Simulation summary

DFT-PBEsol predicts that a neutral iron vacancy in rhombohedral BiFeO$_3$ (R3c) (30-atom supercell) has a total spin magnetic moment of the cell of 0.004 μB and a largest local spin magnetic moment μ$_{spin}$ of 3.675 μB.

MEAM (force field) gives MnFeNi (P3m1) a volume of 12 Å3/atom.

PBE+D3 gives CaGaGeH(11$\bar{2}$0) (P3m1) (10.4 Å thick film) an E$_{vac}$ − E$_{VBM}$ of 4.2 eV.

PW91 predicts that the (100) surface of beta-Ga2O3 (C2/m) (11.9 Å film) has an E$_{vac}$ − E$_{VBM}$ of 7.1 eV.

DFT-PBEsol gives Li$_3$AgCl$_3$Br(1 0 0) (I4mm) (5.2 Å thick film) a CBM depth below vacuum of 3.0 eV.

SevenNet-0 (machine-learned potential) predicts that Li$_3$ZnSn(11$\bar{2}$0) (R3m) (9.1 Å thick film) has a γ$_{surf}$ of 0.5 J m⁻².

DFT-HSE06 predicts that O3-type NaCrS$_2$ (R$\bar{3}$m) has a calculated largest energy gap near the Fermi level of 2.396 eV, a calculated gap between the highest occupied and lowest unoccupied levels of 2.396 eV and a largest local spin magnetic moment μ$_{spin}$ of 2.888 μB. In the lab, it shows an ordered moment of 2.48 μB (for Cr, powder neutron diffraction).

DFT-PBE predicts that the (11-20) surface of Si2CGe (P3m1) (5.3 Å film) has a calculated bandgap of 0.0 eV.

PBE+rVV10L gives a two-dimensional (2D) nanosheet of Sn$_2$SSe (P2$_1$/m) (number of layers: 1) an E$_{vac}$ − E$_{VBM}$ of 4.4 eV.

revPBE gives Ni$_2$GeSi(0 1 0) (Pmc2$_1$) (5.7 Å thick film) an electronic DOS in a window of about ±0.2 eV centered on the Fermi energy of 0.668 states/eV per atom.

DFT-r2SCAN predicts that epsilon-TiH$_2$(1 0 1) (I4/mmm) (7.6 Å thick film) has a work function of 4.1 eV.

PBE0@PBE gives Sn$_2$GeSi$_2$CN$_8$ (Pm) a calculated bandgap of 3.0 eV.

BLYP gives PbLa$_2$O$_4$ (Cmcm) a conduction-band effective mass of 0.66 m0.

PBE+D3(BJ) gives a neutral selenium vacancy (next to 3 Ta) in TaMoS$_2$Se$_2$ (P3m1) (supercell size: 24 atoms, reference: pure elements) a formation energy E$_f$ of 2.5 eV.

DFT-PBE predicts that a neutral niobium vacancy in TiNbCN (R3m) (supercell size: 28 atoms, reference: pure elements) (remark: doubtful: it includes the strain energy of another functional's geometry) has a formation energy E$_f$ of 3.3 eV.

DFT (LDA) gives a chlorine atom occupying a sulfur lattice site (site 3 of 3) in TiS$_3$ (P2$_1$/m) (4.17% Cl doping, +0.75% biaxial strain in the (001) plane) (remark: doubtful) a total spin magnetic moment of the cell of 0.138 μB and a largest local spin magnetic moment μ$_{spin}$ of 0.060 μB.